| Formula | Space group | Functional | Remark | Electron effective mass m* [mₑ] |
|---|---|---|---|---|
| RbLiS | P4/nmm | PBEsol | - | 0.31 |
| AgCd2GaSe4 | I-42m | PBEsol | - | 0.04 |
| ScGaO3 | R-3c | HISS | - | 1.37 |
| Li2GaF5 | P4/mmm | r²SCAN+SOC | - | 0.65 |
| BiSbNb2O8 | Cm | r2SCAN | doubtful: two programs disagree under PBEsol | 1.51 |
| Cu2ZnHfSe4 | I-4 | HSE06 | - | 0.52 |
| YSc2AlInN5 | Cm | r²SCAN+D3(BJ) | - | 0.44 |
| CaGeTe2 | P4/mmm | PBEsol | - | 0.09 |
| Na2CdSiSe4 | I-42m | PBEsol | - | 0.19 |
| CsNaLiSb | R3m | OFR2 | - | 0.16 |
| K2GeF2Cl4 | I4/mmm | LDA | - | 0.61 |
| MgCu2Te2 | R-3m | r2SCAN | doubtful | 0.10 |
| CsK2RbAu2P2 | Pm | HSE06 | - | 0.41 |
| CuAgB2O4 | C2 | rVV10 | - | 0.82 |
| LaY2Cu3O6 | C2/m | r2SCAN | doubtful | 0.74 |
| SrCdF4 | I41/a | HSE06 | - | 0.55 |